compound  symmetry  system  theory  calculated E_g [eV]
Ta1 W2  #69  (001)-oriented surface, film 6.8 angstroms in thickness  PW91  0.0